According to r2SCAN, the (110) surface plane of Cu1 Fe1 Pt1 (Imm2) (d_slab = 8.6 Å) has a workfunction of 5.04 eV.

At the HSE06 level, the (100) surface plane of orthorhombic CaNbO3 (d_slab = 8.5 Å) shows a workfunction of 2.78 eV.

According to r2SCAN+SOC, the (110) surface plane of Ge1 Ir1 Sr2 (Amm2) (d_slab = 9.5 Å) has a workfunction of 2.96 eV.

At the r2SCAN level, the (110) surface plane of Fe1 Hf1 Mg1 Sc1 (P4mm) (d_slab = 4.3 Å) shows a workfunction of 3.65 eV.